r2SCAN predicts that Nb3MnRu4 intermetallic (#47) has a mean Bader charge on niobium atoms of 1.21 e, a mean Bader charge on manganese atoms of 0.65 e and a mean Bader charge on ruthenium atoms of -1.07 e.

r2SCAN predicts that copper aluminum sulfide (Cu2AlS3) (#9) has a wavelength at the reflectance minimum of 670 nm and a reflectivity at the dip wavelength of 5 %.

r2SCAN predicts that Ni7GeSi2 (I4/mmm) has an ε″ (interband, 3 eV) of 8.7 and an ε″ (interband, 5 eV) of 7.7.

r2SCAN gives Cu2InAlSe2S2 (C2) a bulk modulus B of 73 GPa.

r2SCAN gives rubidium bismuth protactinium oxide (Rb2BiPaO6) (#225) an energy offset between the first and second valence bands of 0.00 eV.

r2SCAN predicts that barium platinum indium germanide (Ba2Pt4InGe3) (#115) has a C_abs/V of a small sphere in water (400–700 nm) of 26 μm²/μm³ and a C_abs/V of a small sphere in water (700–1350 nm) of 6.2 μm²/μm³.

r2SCAN gives Ga8Al intermetallic (#139) a resistivity × MFP, worst axis of 6.40 ×10⁻¹⁶ Ω m².

r2SCAN gives Sr3IrGa3 intermetallic (#12) a second-order elastic constant C46 of 3.5 GPa.